compound; symmetry; theory; formation energy of a 5 nm particle, from slabs that a learned potential relaxed and DFT didn't [eV per atom]
In2HfF6; No. 164; r2SCAN, with faces that a learned potential relaxed and DFT didn't; -3.050